Simulation summary

Crystal	Space group	System	Functional	Result
Y3AlIn2O9	Cc	-	r2SCAN	average distance d_avg from In to the 5 nearest atoms 2.126 Å; average distance d_avg from Al to the 5 nearest atoms 1.890 Å
brownmillerite Sr2In2O5	Ima2	-1% uniaxial strain along [001]	r2SCAN	strain energy per atom 0.639 meV per atom; longitudinal stress in uniaxial tension (+) or compression (−) -1.302 GPa